DFT results

r2SCAN ΔSCF on r2SCAN+rVV10 geometries gives a surface Mo atom (bonded to 10 Mo, and to O of the adsorbate; 0.1 Å above the adsorbate-free surface's top heavy atom; one of 2 alike) beside the adsorbed product of the step OMe* → H2C=O* + H* (earlier: OMe is adsorbed alone) on bare Mo(110) (coverage 0.89 per nm²) (remark: the product may have lower forms) a core-level Mo 3d5/2 binding energy (from the Fermi level, calibrated to one measured line) of 227.85 eV, a core-level Mo 3d5/2 binding-energy shift (relative to the substrate's own line) of -0.05 eV, an initial-state part of the Mo 3d5/2 shift (relative to the substrate's own line) of 0.10 eV and a final-state (screening) part of the Mo 3d5/2 shift (relative to the substrate's own line) of -0.15 eV.